Computed values

Calculations on CdAl4As2P2S [Pm] (-1.5% biaxial strain in the (001) plane) with HSEsol yield a computed min. direct gap of 2.133 eV.